Computed values

Crystal	Case	Functional	Remark	Nuclear quadrupole coupling constant C_Q of ¹⁷O [MHz]	Asymmetry ηQ of the quadrupole coupling tensor
amorphous InGaZnO4	O atom (neighbours In at 2.09 Å (which has 5 O), In at 2.10 Å (5 O), In at 2.14 Å (5 O); 2.63 Å from the defect) at an O vacancy (charge +2; the missing O was bonded to 2 In and 2 Zn; nearest metals Zn at 2.2 Å, In at 2.4 Å, In at 2.4 Å, Ga at 3.0 Å and Zn at 3.5 Å)	LAK on r2SCAN geometries	such values missed their lab check; a learned potential made the glass; includes a lasting rearrangement of the glass	3.80	0.28